Calculated properties

Ni4GeSi3 [Pmm2] by DFT (LDA) => average DOS within approximately ±0.4 eV of the Fermi level 0.317 states/eV per atom
(010) GeMoSi5W2 surface [Fmm2], 6.8 Å slab by DFT-PBE => calculated band gap 0.00 eV